First-principles data

Compound & Method & Remark & Effective work function [eV] \\
\hline
film of crystalline Zr$_{3}$TiC$_{4}$ on a-Al$_{2}$O$_{3}$, interfacial oxygen 7 nm⁻² & DFT-r2SCAN & a learned potential made the glass; this method failed its lab check & 4.444 \\
film of GaW on a-Al$_{2}$O$_{3}$ & DFT-r2SCAN & a learned potential made the glass; this method failed a lab check: effective work function on HfO₂ & 4.114 \\